First-principles data

With r2SCAN meta-GGA, we obtain for AgSc2AsSe2 (#119) (on the lattice of AgGa2AsSe2) a calculated bandgap energy of 0.90 eV.
Calculations on ordered In0.25Al0.75As0.25Sb0.75 (#8) (+1% biaxial strain in the (001) plane) with r2SCAN meta-GGA yield a total energy per atom referenced to zero strain of 1.823 meV per atom and a mean in-plane normal stress in the tension-positive convention of 0.992 GPa.
With r2SCAN+D4, we obtain for ordered BiSBr0.5I0.5 (#25) a formation energy per atom of -0.67 eV/atom.
Calculations on YZn2Ga2 (I4/mmm) (at 3 GPa) with SevenNet-l3i5 (machine-learned potential) yield a lowest ω_opt(Γ) (< 0 if imaginary) of 51.26 cm⁻¹.
With rev-vdW-DF2, we obtain for InSCl (R3m) a lowest ω_opt(Γ) (< 0 if imaginary) of 34.12 cm⁻¹.
Calculations on BeZn3Te2S2 (#5) with BLYP (remark: doubtful: it includes the strain energy of another functional's geometry) yield a ΔE_mix vs. I-42m BeZn3Te4 and I-42m BeZn3S4 of 47.08 meV per atom.
Calculations on Ca6SeS5 (#189) with DFT (PBEsol) yield an atomic volume of 23.2 Å^3/atom.
Calculations on ordered LaAuSb0.5P0.5 (#156) with r2SCAN meta-GGA yield an atomic volume of 25.0 Å^3/atom.